When I trapped at a vacancy of O in IrO2 [P42/mnm] is calculated with r²SCAN (remark: not checked against measurements; the small cell strains the interstitial, raising its energy), the base-10 logarithm of the number of vacancies per host atom needed to bind half of the iodine atoms at 100 °C is -64.1, the base-10 logarithm of the number of vacancies per host atom needed to bind half of the iodine atoms at 400 °C is -35.6 and the base-10 logarithm of the number of vacancies per host atom needed to bind half of the iodine atoms at 800 °C is -22.4.